Simulation summary

| compound | space group | functional | remark | result | measured |
|---|---|---|---|---|---|
| KNa₂CuO₂ | I4mm, #107 | HSE | - | high-frequency dielectric constant 2.94; n 1.71; Δn 0.016; R (below Eg) 0.069; electronic part of the polarisability (αel) 9.41 Å³ per formula unit | - |
| Cu₂ZnSiTeSe₃ | Cm, #8 | HSE | - | high-frequency dielectric constant 7.70; n 2.77; Δn 0.095; R (below Eg) 0.221; electronic part of the polarisability (αel) 29.6 Å³ per formula unit | - |
| Bi4FeAl7O18 | P2 | HSE | - | high-frequency dielectric constant 3.94; n 1.99; Δn 0.070; R (below Eg) 0.109; electronic part of the polarisability (αel) 43.2 Å³ per formula unit | - |
| K₄(CO₃)₂·3H₂O | C2/c, #15 | HSE | - | high-frequency dielectric constant 2.24; n 1.50; Δn 0.034; R (below Eg) 0.040; electronic part of the polarisability (αel) 16.8 Å³ per formula unit | refractive index = 1.483 (at 589 nm, middle principal value) |
| AgVF6 | P42/mcm | r²SCAN | has imaginary modes | high-frequency dielectric constant 4.02; n 2.00; Δn 0.030; R (below Eg) 0.112; electronic part of the polarisability (αel) 12.5 Å³ per formula unit; max. polar LO freq. 729 cm-1 | - |
| MgZn₄Se₅ | P3m1, #156 | r²SCAN | - | high-frequency dielectric constant 5.86; vibrational part of the static dielectric constant 2.97; n 2.42; Δn 0.011; R (below Eg) 0.172; electronic part of the polarisability (αel) 34.6 Å³ per formula unit | - |
| Ca₂Ge₃O₈ | C2/m, #12 | HSE | - | high-frequency dielectric constant 3.27; n 1.81; Δn 0.094; R (below Eg) 0.083; electronic part of the polarisability (αel) 15.5 Å³ per formula unit | - |
| Li₈N₂Te | I4₁md, #109 | r²SCAN | - | high-frequency dielectric constant 5.48; vibrational part of the static dielectric constant 9.60; n 2.34; Δn 0.006; R (below Eg) 0.161; electronic part of the polarisability (αel) 18.7 Å³ per formula unit | - |
| Mg₃Fe₂O₇ | Cmc2₁, #36 | HSE | - | high-frequency dielectric constant 6.97; n 2.64; Δn 0.286; R (below Eg) 0.203; electronic part of the polarisability (αel) 18.6 Å³ per formula unit | - |
| La₃RhO₆ | R3̄, #148 | HSE | - | high-frequency dielectric constant 4.59; n 2.14; Δn 0.110; R (below Eg) 0.132; electronic part of the polarisability (αel) 20.2 Å³ per formula unit | - |
| calcium lanthanum sulphide | I4̄2d, #122 | HSE | - | high-frequency dielectric constant 6.30; n 2.51; Δn 0.011; R (below Eg) 0.185; electronic part of the polarisability (αel) 25.2 Å³ per formula unit | CaLa2S4 (I-43d): refractive index = 2.6 (single crystal, long-wavelength electronic limit n_inf, extrapolated) |
| Ag3Cr(PO4)2 | C2/m | r2SCAN+U and HSE06 | has imaginary modes | high-frequency dielectric constant 3.71; n 1.93; Δn 0.041; R (below Eg) 0.100; electronic part of the polarisability (αel) 18.8 Å³ per formula unit; max. polar LO freq. 1173 cm-1 | - |
| P2-sodium cobalt oxide | - | r2SCAN+U | - | high-frequency dielectric constant 4.86; vibrational part of the static dielectric constant 3.10; n 2.21; Δn 0.589; R (below Eg) 0.141; electronic part of the polarisability (αel) 5.03 Å³ per formula unit | - |
| Ge₂SeS | Pmc2₁, #26 | HSE | - | high-frequency dielectric constant 11.4; n 3.37; Δn 0.131; R (below Eg) 0.294; electronic part of the polarisability (αel) 16.6 Å³ per formula unit | - |
| Er₂Cu(SO₄)₂(TeO₃)₂ | P1̄, #2 | r2SCAN and HSE06 | - | high-frequency dielectric constant 3.32; vibrational part of the static dielectric constant 6.01; n 1.82; Δn 0.117; R (below Eg) 0.085; electronic part of the polarisability (αel) 28.6 Å³ per formula unit | - |
| strontium bromate | Cc, #9 | HSE | - | high-frequency dielectric constant 2.78; n 1.67; Δn 0.047; R (below Eg) 0.063; electronic part of the polarisability (αel) 12.8 Å³ per formula unit | - |